Computed values

Formula; Case; Functional; Remark; Result
amorphous SiO2 surface bearing 4.1 OH groups per nm²; "reaction O-H* + HfCl4 → O-HfCl3* + HCl at a full inhibitor layer of (3-aminopropyl)triethoxysilane (bound by APTES + H* → SiC7H18NO2* + C2H6O; 1.4 per nm²), less one molecule per cell,, 1.45 nm² supercell"; HSE06-D3(BJ)//r2SCAN+rVV10; "not checked against measurements; one patch of a glass that a learned potential made; the slab has a lower form"; "apparent activation energy relative to the separated reactants -0.98 eV; activation barrier relative to the adsorbed state 0.86 eV; ΔETS = ETS(with inhibitor) − ETS(without inhibitor), best site on each surface -0.24 eV; energy change of reaction from isolated reactants to adsorbed products -1.09 eV; energy of the separated products relative to the separated reactants -0.97 eV"
bare Ru(0001) surface; "reaction HfCpCl3 → C5H4Cl3Hf* + H* (by C-H scission; HfCpCl3 = trichloro(cyclopentadienyl)hafnium) at a full inhibitor layer of butanethiol (bound by BuSH → C4H9S* + ½ H2; 5.7 per nm²), less one molecule per cell,, 1.57 nm² supercell"; r2SCAN+rVV10; "not checked against measurements; an unconfirmed saddle"; "apparent activation energy relative to the separated reactants 0.56 eV; activation barrier relative to the adsorbed state 1.14 eV; ΔETS = ETS(with inhibitor) − ETS(without inhibitor), best site on each surface 3.07 eV"
bare W(110); "reaction HfCp2Me2 → Hf(C5H5)2Me* + Me* (HfCp2Me2 = bis(cyclopentadienyl)dimethylhafnium) at a full inhibitor layer of pyridine (bound by pyridine → C5H4N* + ½ H2; 4.7 per nm²), 1.48 nm² cell"; optB88-vdW//r2SCAN+rVV10; "not checked against measurements; a higher saddle may lie on the way; the reference layer relaxed to a lower form"; "apparent activation energy relative to the separated reactants 2.47 eV; activation barrier relative to the adsorbed state 3.29 eV; ΔETS = ETS(with inhibitor) − ETS(without inhibitor), best site on each surface 4.03 eV"
amorphous HfO2 with 6.7 OH per nm²; "reaction O-H* + HfCl4 → O-HfCl3* + HCl at a full inhibitor layer of ethanethiol (bound by EtSH + OH* → C2H5S* + H2O; 3.3 per nm²), less one molecule per cell,, 1.19 nm² cell"; r2SCAN+rVV10; "not checked against measurements; one patch of a glass that a learned potential made"; "apparent activation energy relative to the separated reactants -0.47 eV; activation barrier relative to the adsorbed state 1.61 eV; ΔETS = ETS(with inhibitor) − ETS(without inhibitor), best site on each surface 1.18 eV; energy of the separated products relative to the separated reactants -0.41 eV"
amorphous Al2O3 surface bearing 7.2 OH groups per nm²; reaction O-H* + Mo(NtBu)2(NMe2)2 → O-Mo(NtBu)(NHtBu)(NMe2)2* (Mo(NtBu)2(NMe2)2 = bis(tert-butylimido)bis(dimethylamido)molybdenum), 2.22 nm² supercell; r2SCAN+rVV10; "this method missed its lab check on barriers; a lower path may exist; a proton moves first, over the path's highest saddle; one patch of a glass that a learned potential made; the slab has a lower form"; "transition-state energy (relative to the separated reactants, after a proton's move) -1.74 eV; transition-state energy of a proton's move on adsorption (relative to the separated reactants) -1.51 eV"
bare Cu(111) surface; "reaction [C4H9S]* + HfCpCl3 → Cl* + [C4H9S]Hf(C5H5)Cl2 (HfCpCl3 = trichloro(cyclopentadienyl)hafnium) at a full inhibitor layer of butanethiol (bound by BuSH → C4H9S* + ½ H2; 6.1 per nm²), 1.48 nm² supercell"; rev-vdW-DF2//r2SCAN+rVV10; "not checked against measurements; a surface atom is drawn up, over an unknown barrier; an inhibitor lifts off the surface, over an unknown barrier; from a constrained structure, not a true saddle"; "apparent activation energy relative to the separated reactants 2.73 eV; activation barrier relative to the adsorbed state 3.08 eV"
amorphous TiO2 with 4.1 OH per nm²; "reaction [C6H6N]* + TiCl4 → Cl* + [C6H6N]TiCl3 at a full inhibitor layer of aniline (bound by aniline + OH* → C6H6N* + H2O; 2.7 per nm²), less one molecule per cell,, 1.46 nm² cell"; optB88-vdW//r2SCAN+rVV10; "not checked against measurements; from a constrained structure, not a true saddle; one patch of a glass that a learned potential made; the products lie above the transition state"; apparent activation energy relative to the separated reactants -0.87 eV
amorphous Si3N4 with 4.3 NH2 and 4.3 NH per nm²; "reaction N-H* + Hf(MeCp)2Me(OMe) → N-Hf(MeCp)2Me* + MeOH (Hf(MeCp)2Me(OMe) = methoxo(methyl)bis(methylcyclopentadienyl)hafnium) at a full inhibitor layer of acetylacetone (enol) (bound by Hacac + NH2* → C5H7O2* + NH3; 3.4 per nm²), less one molecule per cell,, 1.16 nm² cell"; rev-vdW-DF2//r2SCAN+rVV10; "not checked against measurements; a higher saddle may lie on the way; a spectator ligand has slipped on or left its metal; its edge-sharing tetrahedra may be unusually reactive; one patch of a glass that a learned potential made; the slab has a lower form"; "apparent activation energy relative to the separated reactants 2.68 eV; activation barrier relative to the adsorbed state 3.48 eV; ΔETS = ETS(with inhibitor) − ETS(without inhibitor), best site on each surface 2.60 eV"